DFT results

When the neutral Zn vacancy (site 2 of 5) in CdZn5S5Se in Cm (vs. pure elements, 36 atoms/cell) is calculated with r2SCAN+rVV10 (remark: doubtful: it includes the strain energy of another functional's geometry), the ΔE_f is 4.38 eV.

When VTiTaO6 in P4_2nm is calculated with PBEsol, the maximum local spin moment is 1.360 Bohr magnetons.

We ran r²SCAN on a (11-20)-oriented surface of BaVAsO6 in P312 (10.0-Å-thick slab) (remark: doubtful: the cell isn't fully relaxed) and found that its surface energy is 0.28 J/m2.

We ran PBEsol on Fe4CoAl in P4/mmm and found that its transverse sound velocity v_t of the polycrystalline aggregate is 3.784 km s⁻¹ and its Θ_D (elastic) is 562.2 K.

When ordered In0.75Al0.25As0.5Sb0.5 in Pmm2 is calculated with r²SCAN, the unit-cell edge length a is 4.392 Å, the lattice parameter b is 4.418 Å and the cell parameter along the c axis is 12.45 Å.

We ran PBEsol on Pd5Se4 in P2_1/c and found that its smallest interatomic separation is 2.404 Å.

We ran r2SCAN+D3(BJ) on As substituting for Mg in MgAl2O4 in Cmcm (1 in 6) and found that its calculated width of the largest electronic gap close to E_F is 2.764 eV and its calculated HOMO-LUMO energy gap ΔE_HL is 1.417 eV.

We ran PBEsol on a Pt dopant on an In site in thortveitite-type indium disilicate (1/6 substitution) (remark: doubtful) and found that its calculated width of the largest electronic gap close to E_F is 0.811 eV.

We ran vdW-DF2 on a neutral P-on-As antisite in Cs2Sr2PAs in P4mm (24-atom cell, from the pure elements) and found that its ΔE_f is 0.10 eV.

When neutral H in an interstitial position in CuFe2S3 in Pnma (24 atoms/cell) is calculated with PBEsol (remark: doubtful), the total spin magnetic moment of the cell is 0.085 Bohr magnetons and the maximum local spin moment is 0.728 Bohr magnetons.

When the (010) surface of Co5Pt6Cu in Cmmm (11.4 Å film) is calculated with r²SCAN, the work function Φ is 5.07 eV.

When Ti4TaMo3C6 in P1 is calculated with r²SCAN, the average distance from Mo to its 5 nearest neighbors is 2.164 Å.

When a Pb dopant on a Sb site in ordered SrPd2P1.5Sb0.5 in P-4m2 (1/4 substitution) is calculated with r2SCAN+SOC, the D(E) averaged from about 0.4 eV below to about 0.4 eV above E_F is 0.478 states/eV per atom.

When Mn2Fe3Al4 in P-3m1 is calculated with PET-OMat-S (machine-learned potential), the minimum optical phonon frequency ω_min at the Γ point (imaginary modes negative) is 106.4 cm-1.

We ran r²SCAN on a neutral In vacancy in Sc3Ir2In3 in P-62m (24-atom cell) and found that its average displacement of first-nearest-neighbor atoms away from the defect site is 0.009 Å and its maximum displacement of a host atom from its unrelaxed position is 0.096 Å.

We ran vdW-DF3-opt2 on a (11-20)-oriented surface of Zr2AgZn6 in P6/mmm (7.6-Å-thick slab) and found that its D(E) averaged from about 0.2 eV below to about 0.2 eV above E_F is 0.753 states/eV per atom.

We ran r²SCAN on a H dopant on an O site (site 2 of 2) in YScCu2O4 in P-3m1 (1/16 substitution) and found that its calculated width of the largest electronic gap close to E_F is 2.323 eV and its calculated HOMO-LUMO energy gap ΔE_HL is 0.000 eV.

When the neutral Zr vacancy in Zr3CoPtNiAl3 in P3 (27 atoms/cell) is calculated with r²SCAN, the D(E) averaged from about 0.4 eV below to about 0.4 eV above E_F is 0.570 states/eV per atom.

We ran GW (G₀W₀@r2SCAN) on ScBN2 in P3m1 and found that its calculated lowest direct bandgap is 3.229 eV.

When TaMn2Si in Fm-3m is calculated with SevenNet-0 (machine-learned potential), the formation energy per atom is -0.43 eV per atom.

We ran rev-vdW-DF2 on a (11-20)-oriented surface of ordered Hg0.25Zn0.75S0.75Se0.25 in R3m (9.8-Å-thick slab) and found that its E_vac − E_CBM is 4.48 eV.

We ran r²SCAN on Rb2LiAlH6 in Fm-3m and found that its formation energy per atom is -0.33 eV per atom.

We ran r2SCAN+D3(BJ)-ATM on YPdAs in Pnma and found that its formation energy per atom is -1.35 eV per atom.

We ran r2SCAN+rVV10 on Pb substituting for Se (site 1 of 2) in ε-InSe in P-6m2 (6.25% Pb) and found that its unit-cell edge length a is 4.002 Å.